Simulation summary

crystal & space group & method & result & experiment \\
\hline
ferric orthophosphate-II & - & r2SCAN+U & density 3.85 g/cm³; energy above competing phases -22 meV/atom & density 3.84 g/cm³ (FePO4-II (high-pressure phase)) \\
Mn$_{3}$B (manganese boride) & R$\bar{3}$m & r2SCAN meta-GGA & density 3.99 g/cm³; energy above competing phases 667 meV/atom; cohesive energy 3.54 eV/atom; states at Fermi level 0.40 per eV per atom & - \\
LiFe4GaO8 & R3m & r2SCAN meta-GGA & density 4.98 g/cm³; cohesive energy 5.08 eV/atom & - \\
alpha′-NaV$_{2}$O$_{5}$ & - & r2SCAN meta-GGA & density 3.51 g/cm³; energy above competing phases -19 meV/atom; cohesive energy 5.65 eV/atom & NaV2O5 (α', Pmn21): density 3.47 g/cm³ (X-ray density from lattice constants) \\
intermetallic RhSn$_{4}$ & P3$_{1}$21 & r2SCAN meta-GGA & density 8.23 g/cm³; energy above competing phases 25 meV/atom; cohesive energy 3.92 eV/atom; states at Fermi level 0.35 per eV per atom & - \\
RbNaPdH$_{2}$ (rubidium sodium palladium hydride) & I4mm & r2SCAN meta-GGA & density 3.55 g/cm³; energy above competing phases 57 meV/atom; cohesive energy 2.37 eV/atom & - \\
NaLiCO3 & P-62m & r2SCAN meta-GGA & density 2.26 g/cm³; energy above competing phases 13 meV/atom; cohesive energy 5.07 eV/atom & - \\
BaUN2 & P63/mmc & DFT (PBE) & density 9.37 g/cm³; cohesive energy 5.72 eV/atom; states at Fermi level 1.32 per eV per atom & - \\
intermetallic TiMnRh$_{2}$ & P4/mmm & r2SCAN meta-GGA & density 8.94 g/cm³; energy above competing phases 20 meV/atom; cohesive energy 5.43 eV/atom; states at Fermi level 0.24 per eV per atom & - \\
intermetallic Sr$_{4}$CaPtHg$_{2}$ & Fmmm & r2SCAN meta-GGA & density 6.06 g/cm³; energy above competing phases 20 meV/atom; cohesive energy 2.56 eV/atom; states at Fermi level 0.71 per eV per atom & - \\
IrTeBr & F$\bar{4}$3m & DFT (PBE) & density 7.65 g/cm³; energy above competing phases 41 meV/atom; cohesive energy 3.94 eV/atom & - \\
intermetallic LuAg$_{4}$ & I4/m & r2SCAN meta-GGA & density 10.82 g/cm³; energy above competing phases -15 meV/atom; cohesive energy 3.36 eV/atom; states at Fermi level 0.32 per eV per atom & - \\